Computed values

| Compound | System | Method | Remark | Result |
|---|---|---|---|---|
| amorphous HfO2 with 6.7 F per nm² | ligand transfer F* + HI → I* + HF, which hands I to a top Hf atom (originally bonded to 5 F and 1 O), 1.19 nm² cell | ωB97M-V//r²SCAN+rVV10 | r2SCAN+rVV10 missed its lab check on barriers; one patch of a glass that a learned potential made; the barrier may be largely the molecule's release from another site; the products lie above the transition state; the saddle covers only part of the step; the surface is metastable, as it has a lower form | forward activation barrier starting from the adsorbed reactant 0.83 eV; E_TS − E_separated reactants 0.20 eV; highest overall barrier between any state and a later state, with the desorption step counted 0.85 eV |
| clean silicon (001) surface with a 2×1 reconstruction | reaction NH3(g) → NH2* + H* (dissociative adsorption; NH2 goes to the Si atom and H to the Ge atom) at neighbouring atoms of two dimers in one row (bare Si and bare Ge), 2.36 nm² supercell | rev-vdW-DF2//r²SCAN+rVV10 | r2SCAN+rVV10 missed its lab check on barriers; a state with two lone dangling bonds may have a lower, spin-polarized form; the adsorbed state is at another site | surface reaction barrier from the adsorbed reactant, E_act 1.09 eV |
| amorphous SiO2 with 4.1 OH per 100 Å² of surface | reaction O-H* + MoOCl4 → O-MoCl4(OH)*, surface cell area 1.45 nm² | ωB97M-V//r²SCAN+rVV10 | r2SCAN+rVV10 missed its lab check on barriers; one patch of a glass that a learned potential made; the slab has a lower form | E_TS − E_IS, with the adsorbed state as initial state (IS) 1.23 eV; energy of the transition state with respect to the separated reactants 0.25 eV |
| bare amorphous Al2O3 surface | ligand transfer O* + NbF5 → O-NbF4* + F*, which hands F to a top Al atom (originally bonded to 3 O), 1.11 nm² supercell | RPBE//r²SCAN+rVV10 | not checked against measurements; a higher saddle may lie on the way; a ligand has nearly transferred in the adsorbed state; one patch of a glass that a learned potential made; other bonds change too | forward activation barrier starting from the adsorbed reactant 0.31 eV; overall energy barrier (largest energy rise from any state to any later state) 0.41 eV |
| clean TiN(100) | reaction Ru(dmbd)(CO)3 → Ru(dmbd)(CO)2* + CO* (dissociative adsorption; dmbd = 2,3-dimethylbutadiene), 1.16 nm² supercell | rev-vdW-DF2//r²SCAN+rVV10 | r2SCAN+rVV10 missed its lab check on barriers | surface reaction barrier from the adsorbed reactant, E_act 0.70 eV; E_TS − E(separated reactants) -0.56 eV; overall activation energy, largest rise from any state to a later one 0.70 eV |
| clean W(110) surface | reaction C5H7O2* + H2 → Hacac + H* at a full inhibitor layer of acetylacetone (enol) (bound by Hacac → C5H7O2* + ½ H2; 2.7 per nm²), surface cell area 1.48 nm² | r²SCAN+rVV10 | this method missed its lab check on layers' densities and losses | E_TS − E_IS, with the adsorbed state as initial state (IS) 0.48 eV; energy of the transition state with respect to the separated reactants 0.43 eV; max ΔE‡ from a minimum on the path 1.67 eV; reaction energy to the adsorbed products, relative to the separated reactants -0.29 eV; ΔE_rxn (separated reactants → separated products) 2.28 eV; energy cost of desorbing the volatile by-product 2.57 eV |
| Si(001)-(2×1):Br surface, apart from the reacting sites | reaction SiHCl3(g) → SiHCl2* + Cl* (dissociative adsorption) at the two atoms of one dimer (bare Si and bare Si), 2.36 nm² supercell | r²SCAN+rVV10 | this method missed its lab check on barriers | surface reaction barrier from the adsorbed reactant, E_act 0.32 eV; E_TS − E(separated reactants) -0.27 eV; ΔE‡_rev 1.73 eV; overall activation energy, largest rise from any state to a later one 0.32 eV |
| amorphous Si3N4 with 4.3 NH2 and 4.3 NH per nm² | reaction N-H* + BCl3 → N-BCl2* + HCl, 1.16 nm² cell | rev-vdW-DF2//r²SCAN+rVV10 | r2SCAN+rVV10 missed its lab check on barriers; includes a surface proton's move; its edge-sharing tetrahedra may be unusually reactive; one patch of a glass that a learned potential made; the slab has a lower form | E_TS − E_IS, with the adsorbed state as initial state (IS) 0.55 eV |
| clean Mo(110) surface | reaction InMe3 → InMe2* + Me* (InMe3 = trimethylindium) at a full inhibitor layer of aniline (bound by aniline → C6H6N* + ½ H2; 2.6 per nm²), surface cell area 1.54 nm² | rev-vdW-DF2//r²SCAN+rVV10 | not checked against measurements; an unconfirmed saddle; its electronic state is in doubt | E_TS − E_IS, with the adsorbed state as initial state (IS) 1.92 eV |
| Ge(001)-(2×1):H surface, apart from the reacting sites | reaction SiCl4(g) → SiCl3* + Cl* (dissociative adsorption) at the two atoms of one dimer (bare Ge and bare Ge), 2.56 nm² supercell | HSE06-D3(BJ)//r²SCAN+rVV10 with a ωB97M-V cluster correction | r2SCAN+rVV10 missed its lab check on barriers | surface reaction barrier from the adsorbed reactant, E_act 0.61 eV; E_TS − E(separated reactants) 0.02 eV; ΔE‡_rev 1.96 eV; overall activation energy, largest rise from any state to a later one 0.61 eV |
| hydroxylated bixbyite In2O3(111) with 3.4 bridging OH/nm² | reaction O-H* + SiH(NMe2)3 → O-SiH(NMe2)2* + HNMe2 (first ligand exchange), 1.78 nm² supercell | RPBE//r²SCAN+rVV10 | r2SCAN+rVV10 missed its lab check on barriers | surface reaction barrier from the adsorbed reactant, E_act 1.28 eV; E_TS − E(separated reactants) 1.84 eV; ΔE‡_rev (adsorbed products) 1.94 eV; energetic span δE, max(E_j − E_i) with state j after state i, desorption included 1.84 eV |